Computed values

AlB2As3 in I-4m2, at 7.5 GPa | PBEsol (remark: doubtful: two programs disagree under PBEsol) | mean phonon thermal conductivity κph at a temperature of 300 K: 79.47 W/(m K) | κph(300 K) perpendicular to the c axis: 94.55 W/(m K) | phonon thermal conductivity along the c-axis at room temperature: 49.33 W/(m K) | orientation-averaged phonon thermal conductivity at room temperature for isotopically pure material: 80.59 W/(m K)
ordered Sr₀.₂₅Ca₀.₇₅S in P4/mmm, tetragonal | LDA | computed minimum direct band gap: 2.218 eV